Simulation summary

When a neutral N-site vacancy (site 2 of 2) in Nb2CN (#164) (48-atom host supercell, chemical potentials taken from the elemental phases) is calculated with DFT (PBEsol), the formation enthalpy is 3.2 eV.
We ran PBEsol+D3(BJ) on the InGa2AsSb2 (11-20) surface (#156) (8.8-Å-thick slab) and found that its ionization energy is 4.8 eV.